DFT results

| Crystal | Symmetry | Case | Method | Result |
|---|---|---|---|---|
| hexagonal RbPrCdS$_3$ | P6$_3$mc | carriers: electrons | PBEsol, with HSE06's band energies | μ$_n$ from full matrix elements, maximum over axes 110 cm²/(V s); μ$_e$ ⊥ c (tetragonal, trigonal or hexagonal) 110 cm²/(V s); c-axis electron mobility (tetragonal, trigonal or hexagonal) 71 cm²/(V s); n-type weighted mobility μ$_n$(m$_d$*/m$_0$)^(3/2) 16 cm²/(V s); electron transport lifetime τ$_{tr}$ 17 fs; thermopower magnitude at an electron density of 10¹⁸ cm⁻³ from the same model 300 uV/K |
| trigonal ordered CaMg$_{1.5}$Zn$_{0.5}$P$_2$ | P-3m1 | - | r2SCANh | ΔH$_f$ -1.08 eV atom⁻¹ |
| TmWB4 | Pbam | - | r2SCAN with the gap of HSE06, with independent particles | k (film, λ = 248 nm) 2.00; thin-film refractive index (n) at λ = 248 nm 2.66 |
| triclinic KMo$_2$O$_4$ | P-1 | temperature: 900, bands: hse06, carriers: electrons, doping: 19 | AMSET without the carriers' screening of phonons (r2SCAN's bands fitted to HSE06's, with spin-orbit coupling) | n-type carrier mobility at 900 K computed with AMSET 1 cm²/(V s); electron mobility μ$_e$ at 900 K along the second-highest-mobility axis (AMSET) 0.0 cm²/(V s); polar optical phonon (POP) fraction of intrinsic electron scattering at 900 K 95 %; 1/τ$_{POP}$ (electrons, pure crystal, 900 K) 720.3 per ps; μ$_n$ from AMSET at 900 K and 10¹⁹ electrons/cm³ 1 cm²/(V s); electrical conductivity at an electron concentration of 10¹⁹ cm⁻³ and 900 K (AMSET) 1 S/cm |
| trigonal BaMgMn$_2$O$_6$ | P-31m | - | r²SCAN | volume 13.4 Å^3/atom |
| monoclinic CuMgHg$_2$GaTe$_5$ | C2 | - | r²SCAN | crystal density 6.26 g/cm3; E$_{hull}$ (compound itself excluded from the hull) 26 meV atom⁻¹; atomisation energy per atom 2.48 eV atom⁻¹ |
| GaAlAsP | R3m | - | HSE | calculated E$_g$ (direct) 2.07 eV; calculated SOC-corrected band gap 1.98 eV; crystal density 3.88 g/cm3; E$_{hull}$ (compound itself excluded from the hull) 34 meV atom⁻¹ |
| orthorhombic MnTi$_2$O$_5$ | Cmcm | - | r2SCAN+U | largest atomic magnetic moment 4.07 μ_B; saturation magnetization 0.00 T; energy change from FM to the most stable non-FM ordering -12 meV per magnetic atom |